| Formula | Symmetry | Case | Functional | Remark | Result |
|---|---|---|---|---|---|
| β-Si3N4 (0001) with surface densities of 6.0 nm⁻² for NH2 and 6.0 nm⁻² for NH | - | surface N atom (bonded to 2 Si, and to In of the adsorbate; 1.4 Å below the adsorbate-free surface's top heavy atom) beside the adsorbed product of the step N-H* + InMe3 → N-InMe2* + CH4, coverage 0.67 per nm² | r2SCAN+rVV10 | the product may have lower forms | bond length d(N-Si) 1.69 Å; N(surface)-In(adsorbate) bond distance 2.17 Å |
| Si (silicon) | - | N in an interstitial position, charge +1, C2v symmetry | RPBE at r2SCAN's lattice | - | shortest defect bond length d_N-Si from a single-k-point calculation in the 64-site supercell 1.712 Å |
| alpha-quartz SiO2 | P3221 | Ge on Si's site next to N on O's site, charge +1, C1 symmetry | PBEsol at r2SCAN's lattice | - | N–Si bond length at the defect 1.766 Å |
| HfSiO4 (hafnium orthosilicate) | I41/amd, no. 141 | N substituting for O, charge 0, Cs symmetry | RPBE at r2SCAN's lattice | - | N–Si bond length at the defect 1.703 Å |